Relaxed structures from a DFT study of interstitial Na at the threading mixed (a+c) dislocation in AlN (P63mc)

They can include metastable forms and reference structures, such as a clean host or a free molecule. Learned potentials proposed many of the starting structures, and made any amorphous part.

The defect in the dipole's cell (Al336N336Na, charge +1), relaxed in r2SCAN:
673
Lattice="18.421 -18.8895 1.8583 18.7425 18.8895 -2.6399 0 0 9.9566" pbc="T T T"
N 22.903 11.658 -1.536
Al 27.481 7.239 -1.412
N 16.729 11.743 -1.444
N 19.847 11.699 -1.405
Al 25.937 9.857 -1.268
N 21.59 14.378 -1.254
Al 13.509 9.911 -1.158
N 18.528 14.422 -1.185
N 15.419 14.509 -1.217
Al 24.432 7.211 -1.082
Al 26.063 4.581 -1.049
Al 15.114 7.194 -1.002
Al 22.88 9.874 -0.994
Al 24.471 12.524 -1.01
Al 18.261 7.213 -0.882
Al 21.367 7.203 -0.909
Al 16.667 9.918 -0.925
Al 19.796 9.895 -0.878
Al 15.196 12.672 -0.873
N 20.418 17.106 -0.936
N 17.341 17.166 -0.893
Al 27.896 2.028 -0.765
Al 16.831 4.514 -0.802
Al 19.953 4.521 -0.773
Al 23.03 4.523 -0.847
Al 18.33 12.603 -0.755
Al 21.424 12.573 -0.801
Al 24.837 1.856 -0.685
Al 34.529 1.028 -0.588
Al 31.419 1.251 -0.625
Al 18.671 1.822 -0.587
Al 21.756 1.824 -0.614
Al 29.599 -0.505 -0.526
Al 17.032 15.348 -0.506
Al 20.118 15.293 -0.532
Al 26.653 -0.803 -0.423
N 31.866 4.684 -0.304
Al 18.937 18.022 -0.225
Al 9.446 0.454 -0.068
Al 33.41 3.72 -0.077
N 7.093 4.41 -0.015
Al 6.564 0.782 0.065
Al 3.513 0.874 0.083
Al 13.173 -3.682 0.23
Al 28.633 -3.428 0.187
N 28.963 4.655 0.321
N 8.822 7.079 0.286
Al 5.431 3.537 0.395
N 10.38 9.857 0.412
N 10.371 4.265 0.471
N 27.429 7.256 0.467
N 8.724 -4.668 0.636
Al 8.62 3.427 0.601
N 11.961 7.103 0.644
N 25.894 9.885 0.616
Al 11.763 -6.373 0.706
Al 30.538 3.914 0.725
Al 7.182 6.194 0.694
N 7.175 -7.276 0.794
Al 30.401 -6.218 0.766
N 30.584 -4.267 0.787
N 26.045 4.562 0.831
N 24.409 7.214 0.805
N 13.54 9.894 0.752
Al 29.007 6.413 0.884
N 15.131 7.179 0.91
N 22.851 9.891 0.898
N 24.417 12.565 0.877
Al 10.252 -9.02 0.975
Al 10.276 -3.873 1
N 32.683 -1.562 1.032
N 13.674 4.408 0.957
N 23.035 4.513 1.044
Al 10.354 6.11 1.033
N 18.268 7.21 1.022
N 21.362 7.204 0.986
Al 27.468 9.012 1.04
N 16.669 9.926 0.984
N 19.783 9.907 1.021
N 15.179 12.67 1.029
N 27.94 1.958 1.117
N 16.851 4.493 1.105
N 19.967 4.509 1.126
N 18.303 12.622 1.147
N 21.383 12.601 1.094
Al 8.747 -6.415 1.205
N 5.838 -4.576 1.178
N 24.854 1.834 1.211
Al 11.929 8.947 1.179
Al 32.314 -3.398 1.269
N 34.522 1.049 1.312
N 31.44 1.359 1.268
N 12.499 1.612 1.325
N 15.6 1.764 1.307
N 18.691 1.804 1.314
N 21.776 1.807 1.286
Al 25.977 6.351 1.306
N 29.552 -0.547 1.351
Al 27.614 3.751 1.387
Al 13.556 6.248 1.412
Al 24.409 8.987 1.374
Al 13.604 11.695 1.359
N 20.05 15.329 1.363
N 16.953 15.364 1.39
N 7.804 -1.968 1.505
N 20.499 -0.902 1.515
N 23.572 -0.891 1.493
N 26.62 -0.813 1.464
Al 12.156 3.437 1.535
Al 22.925 6.31 1.543
Al 15.096 8.993 1.466
N 4.745 -1.832 1.623
N 11.319 -1.33 1.631
N 14.344 -0.993 1.628
N 17.423 -0.915 1.557
Al 24.604 3.643 1.633
Al 16.719 6.306 1.598
Al 19.839 6.312 1.636
Al 18.231 9.011 1.594
Al 21.337 8.99 1.562
Al 16.719 11.725 1.637
Al 22.921 11.653 1.554
N 22.325 -14.386 1.717
N 19.211 -14.332 1.739
Al 7.397 -3.749 1.737
N 19.214 -3.61 1.737
N 22.292 -3.611 1.704
N 25.376 -3.586 1.735
Al 34.3 -0.778 1.689
Al 15.317 3.581 1.712
Al 21.541 3.616 1.745
Al 19.847 11.685 1.676
N 18.877 18.059 1.672
Al 31.313 -0.516 1.807
N 9.416 0.488 1.793
Al 18.446 3.614 1.77
N 33.382 3.787 1.791
Al 21.572 14.359 1.828
Al 15.291 14.481 1.786
N 16.152 -14.264 1.898
N 20.926 -11.686 1.87
N 24.07 -11.741 1.922
N 19.418 -8.992 1.95
N 22.533 -9.023 1.919
N 17.827 -6.307 1.95
N 20.916 -6.315 1.857
N 24.033 -6.323 1.884
N 16.158 -3.632 1.854
Al 23.355 0.928 1.921
Al 26.455 1.021 1.856
Al 29.595 1.415 1.925
Al 18.489 14.396 1.871
Al 18.866 -17.962 1.982
N 17.829 -11.643 1.973
N 25.673 -9.043 2.032
N 27.178 -6.295 2.034
Al 4.421 -3.64 2.002
N 6.57 0.822 1.954
Al 14.122 0.834 2.004
N 3.526 0.901 1.981
Al 17.187 0.9 1.982
Al 20.267 0.911 1.962
N 16.333 -8.98 2.125
N 13.145 -3.757 2.095
N 28.444 -3.429 2.061
Al 33.048 2.004 2.058
Al 20.389 17.081 2.137
Al 20.735 -15.29 2.228
N 14.761 -11.606 2.246
N 14.769 -6.341 2.177
Al 18.994 -1.799 2.194
Al 22.066 -1.793 2.159
Al 25.148 -1.75 2.156
Al 28.216 -1.556 2.167
Al 11.174 0.522 2.177
Al 17.306 17.135 2.171
Al 17.669 -15.241 2.316
Al 15.934 -1.823 2.274
Al 9.492 -1.49 2.338
Al 6.359 -1.014 2.291
N 5.453 3.573 2.302
Al 22.464 -12.619 2.424
N 13.26 -8.973 2.444
Al 17.717 -4.506 2.441
Al 20.772 -4.506 2.356
Al 23.852 -4.498 2.361
Al 12.895 -1.969 2.392
Al 3.267 -0.918 2.362
Al 19.368 -12.576 2.456
Al 20.967 -9.904 2.504
Al 24.081 -9.941 2.541
Al 19.384 -7.201 2.512
Al 22.473 -7.217 2.473
Al 26.933 -4.449 2.456
N 8.641 3.442 2.496
N 30.404 3.705 2.488
Al 16.312 -12.53 2.646
Al 17.889 -9.878 2.615
Al 25.594 -7.218 2.561
N 11.711 -6.341 2.584
Al 14.708 -4.553 2.646
N 7.208 6.214 2.603
N 11.719 -11.596 2.665
Al 27.215 -9.986 2.724
Al 16.332 -7.203 2.685
N 30.38 -6.333 2.65
Al 8.2 1.595 2.656
Al 5.121 1.745 2.67
Al 2.044 1.808 2.683
Al 28.693 -7.23 2.834
Al 30.329 -4.324 2.797
N 10.146 -3.654 2.77
Al 31.954 4.604 2.811
N 28.952 6.364 2.763
Al 14.832 -9.853 2.877
N 10.201 -8.995 2.855
N 27.421 8.982 2.923
Al 13.291 -12.475 3.038
Al 13.289 -7.209 3.006
Al 7.095 4.368 3.05
N 10.408 6.118 2.956
N 8.689 -6.359 3.083
Al 11.702 -4.554 3.101
N 11.955 8.955 3.102
N 32.188 -3.435 3.153
N 25.925 6.315 3.191
Al 11.783 -9.852 3.263
N 27.517 3.676 3.252
N 13.581 6.242 3.323
N 24.371 8.969 3.262
N 13.578 11.743 3.258
Al 10.262 -7.248 3.45
N 12.135 3.45 3.427
Al 29.082 4.624 3.44
N 22.885 6.286 3.437
Al 8.785 7.061 3.353
N 15.1 9.009 3.378
N 22.903 11.657 3.443
N 24.541 3.603 3.524
N 16.712 6.3 3.503
N 19.813 6.299 3.535
N 18.222 9.017 3.498
N 21.316 8.985 3.457
Al 10.319 9.84 3.508
N 16.715 11.756 3.549
N 7.291 -3.66 3.602
N 34.239 -0.763 3.573
N 15.295 3.564 3.618
N 21.494 3.586 3.644
Al 10.405 4.284 3.554
Al 27.481 7.239 3.567
N 19.846 11.697 3.575
N 31.286 -0.548 3.68
N 18.412 3.591 3.673
Al 11.938 7.108 3.702
Al 25.937 9.857 3.71
N 21.596 14.377 3.721
N 15.4 14.53 3.723
Al 8.843 -4.624 3.755
N 23.307 0.891 3.823
N 26.404 0.981 3.76
N 29.54 1.333 3.815
Al 13.5 9.908 3.82
N 18.545 14.415 3.773
N 18.872 -17.94 3.882
Al 7.224 -7.256 3.893
N 4.344 -3.593 3.891
N 14.095 0.801 3.899
N 17.151 0.867 3.881
N 20.224 0.878 3.863
N 33.029 2.048 3.938
Al 26.06 4.586 3.928
Al 24.431 7.212 3.897
Al 32.629 -1.678 4.041
N 28.177 -1.578 4.044
Al 13.648 4.449 4.019
Al 15.112 7.191 3.978
Al 16.661 9.921 4.049
Al 22.879 9.874 3.985
Al 24.471 12.524 3.967
N 20.419 17.106 4.038
N 20.749 -15.265 4.13
N 18.952 -1.833 4.093
N 22.026 -1.826 4.061
N 25.113 -1.785 4.062
N 11.153 0.554 4.051
Al 23.026 4.527 4.131
Al 18.259 7.215 4.096
Al 21.366 7.204 4.069
Al 19.795 9.894 4.1
Al 15.158 12.677 4.097
N 17.341 17.175 4.082
N 17.669 -15.217 4.209
N 15.892 -1.863 4.17
N 9.432 -1.378 4.238
N 6.297 -0.957 4.193
Al 27.886 2.038 4.203
Al 16.83 4.513 4.176
Al 19.95 4.522 4.205
Al 18.33 12.602 4.221
Al 21.425 12.572 4.176
N 22.475 -12.597 4.326
Al 5.85 -4.596 4.277
N 17.671 -4.536 4.334
N 20.734 -4.532 4.255
N 23.817 -4.523 4.266
N 26.871 -4.485 4.34
N 12.874 -2.024 4.27
N 3.205 -0.871 4.26
Al 31.414 1.235 4.34
Al 24.822 1.87 4.292
N 19.364 -12.559 4.351
N 20.959 -9.898 4.403
N 24.089 -9.936 4.447
N 19.355 -7.212 4.408
N 22.457 -7.227 4.375
Al 34.5 0.993 4.369
Al 12.5 1.677 4.396
Al 15.582 1.794 4.382
Al 18.667 1.823 4.391
Al 21.749 1.827 4.365
Al 20.135 15.292 4.441
N 16.293 -12.511 4.532
N 17.865 -9.873 4.507
N 25.586 -7.23 4.473
N 14.644 -4.59 4.529
Al 29.562 -0.472 4.477
N 8.148 1.665 4.547
Al 17.108 15.352 4.461
Al 17.389 -17.025 4.608
N 27.233 -9.995 4.643
N 16.286 -7.219 4.573
Al 7.749 -2.042 4.605
Al 17.403 -0.891 4.636
Al 20.472 -0.882 4.594
Al 23.537 -0.864 4.572
Al 26.578 -0.745 4.569
N 1.996 1.849 4.581
N 5.079 1.794 4.568
N 28.665 -7.265 4.719
N 29.925 -4.467 4.713
Al 28.312 -3.362 4.675
Al 4.713 -1.863 4.701
Al 11.289 -1.211 4.727
Al 14.329 -0.951 4.706
N 31.868 4.676 4.674
Al 19.246 -14.367 4.822
Al 22.344 -14.417 4.792
N 14.79 -9.864 4.762
Al 19.193 -3.593 4.819
Al 22.252 -3.592 4.785
Al 25.309 -3.553 4.828
Al 18.95 18.028 4.753
N 13.242 -12.504 4.915
Al 20.936 -11.7 4.95
N 13.231 -7.238 4.889
Al 20.898 -6.305 4.936
Al 16.154 -3.607 4.941
Al 9.444 0.455 4.911
Al 33.41 3.707 4.899
Al 16.209 -14.306 4.99
Al 24.06 -11.756 4.993
Al 19.424 -8.991 5.032
Al 22.52 -9.022 4.994
Al 17.828 -6.296 5.034
Al 23.99 -6.308 4.954
N 11.616 -4.636 4.967
Al 6.561 0.783 5.044
N 7.096 4.415 4.966
Al 17.862 -11.658 5.061
N 11.735 -9.879 5.144
Al 25.641 -9.045 5.097
Al 30.283 -6.367 5.084
Al 27.087 -6.258 5.098
Al 3.507 0.874 5.061
Al 16.358 -8.979 5.215
Al 13.171 -3.682 5.209
Al 14.815 -11.63 5.341
N 10.202 -7.281 5.328
Al 14.788 -6.322 5.273
N 28.972 4.649 5.302
N 8.828 7.099 5.272
Al 5.431 3.539 5.374
N 27.432 7.253 5.446
N 10.387 9.917 5.425
Al 13.304 -8.985 5.54
N 10.371 4.271 5.451
N 8.724 -4.668 5.614
Al 8.62 3.431 5.581
N 11.96 7.118 5.62
N 25.896 9.884 5.594
Al 11.763 -6.374 5.684
Al 30.543 3.893 5.701
Al 7.186 6.204 5.675
N 13.515 9.946 5.74
Al 11.781 -11.624 5.764
N 7.175 -7.276 5.773
N 26.046 4.562 5.809
N 24.41 7.213 5.783
N 13.673 4.414 5.936
Al 29.01 6.408 5.861
N 15.124 7.193 5.889
N 22.852 9.89 5.876
N 24.418 12.563 5.854
Al 10.252 -9.021 5.953
Al 10.276 -3.874 5.978
N 32.701 -1.48 5.953
N 23.035 4.512 6.023
Al 10.356 6.118 6.011
N 18.265 7.213 6
N 21.361 7.203 5.964
Al 27.469 9.009 6.018
N 16.664 9.933 5.957
N 19.782 9.906 5.999
N 15.153 12.714 6.018
N 27.94 1.956 6.09
N 16.849 4.497 6.083
N 19.966 4.51 6.105
N 18.305 12.628 6.125
N 21.386 12.6 6.072
Al 8.747 -6.415 6.183
N 5.839 -4.576 6.155
N 31.44 1.383 6.236
N 24.855 1.835 6.193
Al 11.923 8.962 6.162
N 29.566 -0.531 6.348
N 34.526 1.079 6.274
N 12.499 1.614 6.303
N 15.599 1.766 6.285
N 18.69 1.805 6.293
N 21.775 1.808 6.265
Al 25.978 6.35 6.284
Al 13.553 11.739 6.332
N 20.089 15.331 6.339
Al 27.615 3.75 6.362
Al 13.553 6.254 6.391
Al 15.09 9.01 6.442
Al 24.41 8.986 6.352
N 17.08 15.384 6.357
N 17.34 -16.99 6.501
Al 29.703 -4.464 6.5
Al 32.734 -3.192 6.475
N 7.804 -1.967 6.483
N 17.422 -0.914 6.536
N 20.497 -0.901 6.494
N 23.566 -0.888 6.47
N 26.613 -0.798 6.46
Al 12.157 3.439 6.514
Al 22.925 6.309 6.522
Al 21.337 8.989 6.541
Al 22.923 11.651 6.532
N 4.746 -1.831 6.6
N 11.319 -1.329 6.609
N 14.344 -0.993 6.607
Al 24.605 3.643 6.614
Al 16.716 6.312 6.576
Al 19.837 6.313 6.614
Al 18.228 9.013 6.572
Al 16.714 11.726 6.606
N 18.912 18.07 6.649
N 22.324 -14.386 6.696
N 19.207 -14.336 6.717
Al 7.399 -3.748 6.714
N 19.213 -3.61 6.717
N 22.287 -3.609 6.687
N 25.364 -3.571 6.737
N 28.317 -3.369 6.653
Al 34.336 -0.723 6.67
Al 15.316 3.583 6.69
Al 18.445 3.615 6.749
Al 21.54 3.617 6.725
Al 19.849 11.682 6.654
N 20.925 -11.686 6.849
N 20.916 -6.315 6.837
N 16.157 -3.632 6.833
Al 31.327 -0.485 6.79
N 9.416 0.489 6.772
N 33.382 3.795 6.77
Al 21.594 14.356 6.81
N 16.148 -14.271 6.875
N 24.073 -11.736 6.902
N 19.418 -8.993 6.929
N 22.534 -9.021 6.898
N 17.827 -6.308 6.929
N 24.031 -6.316 6.862
N 6.57 0.824 6.932
Al 20.267 0.912 6.941
Al 23.355 0.931 6.901
Al 26.46 1.03 6.851
Al 29.598 1.433 6.912
Al 18.556 14.392 6.873
Al 15.508 14.504 6.856
Al 18.852 -17.969 6.957
N 17.828 -11.645 6.952
N 25.68 -9.024 7.01
N 27.172 -6.223 7.018
Al 4.426 -3.641 6.978
Al 14.122 0.835 6.983
N 3.526 0.903 6.958
Al 17.187 0.9 6.961
Al 33.05 2.016 7.043
N 16.333 -8.981 7.104
N 13.145 -3.757 7.074
Al 22.066 -1.791 7.142
Al 25.143 -1.736 7.143
Al 28.233 -1.57 7.105
Al 20.411 17.082 7.119
Al 20.733 -15.292 7.206
N 14.761 -11.609 7.225
N 14.768 -6.342 7.156
N 30.289 -6.092 7.17
Al 18.994 -1.799 7.174
Al 11.175 0.523 7.155
Al 17.357 17.155 7.163
Al 17.663 -15.251 7.29
Al 20.772 -4.506 7.337
Al 23.854 -4.495 7.348
Al 15.934 -1.823 7.253
Al 9.493 -1.489 7.316
Al 6.361 -1.013 7.269
Al 3.271 -0.917 7.339
N 5.456 3.577 7.28
Al 19.367 -12.578 7.433
Al 22.466 -12.616 7.403
N 13.26 -8.974 7.423
Al 17.717 -4.506 7.42
Al 12.895 -1.969 7.37
Al 20.968 -9.904 7.482
Al 24.087 -9.932 7.518
Al 19.385 -7.201 7.491
Al 22.477 -7.215 7.452
Al 25.609 -7.195 7.54
Al 26.951 -4.382 7.466
N 8.643 3.445 7.475
N 30.403 3.698 7.471
Al 16.312 -12.535 7.624
N 11.721 -11.598 7.642
Al 17.889 -9.879 7.593
N 11.711 -6.342 7.562
Al 14.708 -4.553 7.625
Al 8.2 1.597 7.635
Al 5.122 1.747 7.647
N 7.217 6.227 7.583
Al 27.221 -9.954 7.715
Al 16.332 -7.204 7.664
N 10.148 -3.655 7.747
Al 2.046 1.811 7.661
N 28.952 6.363 7.741
N 10.202 -8.996 7.833
Al 28.766 -7.109 7.77
Al 31.95 4.607 7.788
Al 14.832 -9.855 7.855
N 10.414 6.126 7.933
N 27.421 8.981 7.901
Al 13.291 -12.481 8.015
Al 13.29 -7.21 7.984
Al 7.098 4.375 8.028
N 8.69 -6.36 8.061
Al 11.703 -4.555 8.079
N 11.977 8.957 8.074
Al 11.784 -9.854 8.241
N 32.609 -3.211 8.237
N 27.518 3.665 8.23
N 25.926 6.312 8.17
N 24.372 8.968 8.24
N 13.583 6.245 8.301
Al 8.799 7.08 8.329
N 15.107 9.017 8.347
N 13.552 11.798 8.266
Al 10.262 -7.249 8.428
N 12.137 3.453 8.404
Al 29.078 4.623 8.417
N 22.886 6.283 8.415
N 21.317 8.984 8.436
N 24.546 3.594 8.505
Al 10.406 4.288 8.531
N 16.713 6.301 8.479
N 19.815 6.297 8.513
N 18.226 9.014 8.475
Al 10.377 9.897 8.461
N 7.297 -3.66 8.579
N 34.32 -0.693 8.559
N 15.296 3.565 8.596
N 21.497 3.584 8.623
Al 8.846 -4.625 8.733
Na 31.105 -4.606 8.717
N 31.344 -0.522 8.659
N 18.413 3.591 8.652
Al 11.942 7.113 8.683
N 20.23 0.877 8.842
N 23.318 0.885 8.802
N 26.431 0.954 8.752
N 29.545 1.318 8.797
N 18.872 -17.935 8.858
Al 7.225 -7.258 8.871
N 4.357 -3.593 8.868
N 14.097 0.801 8.877
N 17.154 0.867 8.859
N 33.039 2.061 8.927
N 22.046 -1.827 9.042
N 25.15 -1.791 9.043
N 28.282 -1.723 9.026
N 11.155 0.554 9.029
Al 13.65 4.45 8.997
N 20.75 -15.262 9.107
N 15.896 -1.862 9.148
N 18.961 -1.833 9.072
Al 32.746 -1.552 9.104
N 17.67 -15.21 9.184
N 20.759 -4.529 9.235
N 12.877 -2.024 9.248
N 9.435 -1.379 9.217
N 6.304 -0.957 9.17
N 3.22 -0.87 9.237
N 19.367 -12.555 9.329
N 22.48 -12.591 9.304
Al 5.858 -4.598 9.255
N 17.68 -4.535 9.312
N 23.889 -4.519 9.25
N 20.966 -9.893 9.381
N 24.105 -9.922 9.425
N 19.364 -7.209 9.386
N 22.481 -7.218 9.355
N 27.132 -4.425 9.396
Al 12.501 1.678 9.374
Al 15.584 1.794 9.361
N 16.294 -12.508 9.51
N 17.868 -9.871 9.485
N 25.652 -7.2 9.452
N 14.647 -4.589 9.508
N 8.15 1.665 9.525
N 5.083 1.794 9.545
Al 17.395 -17.013 9.585
N 27.265 -9.952 9.626
N 16.29 -7.218 9.552
Al 7.753 -2.043 9.584
Al 17.408 -0.892 9.615
Al 20.483 -0.884 9.573
Al 23.564 -0.869 9.553
N 2.005 1.853 9.559
N 14.791 -9.863 9.74
N 28.884 -7.096 9.726
Al 4.723 -1.863 9.68
Al 11.291 -1.211 9.705
Al 14.332 -0.951 9.684
Al 19.248 -14.363 9.8
Al 22.346 -14.413 9.77
Al 19.207 -3.593 9.796
Al 22.289 -3.593 9.761
Al 25.409 -3.548 9.805
N 13.241 -12.503 9.893
Al 20.939 -11.696 9.928
N 13.232 -7.238 9.868
Al 20.911 -6.303 9.914
Al 24.026 -6.304 9.936
N 11.617 -4.635 9.946
Al 16.159 -3.607 9.918
Al 16.21 -14.301 9.969
Al 17.863 -11.656 10.039
Al 24.066 -11.748 9.971
Al 19.428 -8.989 10.01
Al 22.529 -9.017 9.972
Al 17.833 -6.295 10.012
N 11.735 -9.879 10.122
Al 25.66 -9.028 10.08
Al 27.191 -6.248 10.087
Al 16.36 -8.978 10.193
Al 14.815 -11.629 10.318
N 10.203 -7.281 10.306
Al 14.79 -6.321 10.251
Al 13.304 -8.985 10.518
Al 11.78 -11.623 10.742
N 17.359 -16.971 11.482
